Computed values

crystal	system	functional	remark	electron affinity E_vac − E_C (bulk E_C, avg. of both faces) [eV]
free-standing (110) slab of monoclinic (P21/c) HfO2 with 8 cation layers	+1.5% equibiaxial strain, adsorbate-free	r²SCAN+rVV10	not checked against measurements; the k-mesh can miss a band edge	1.63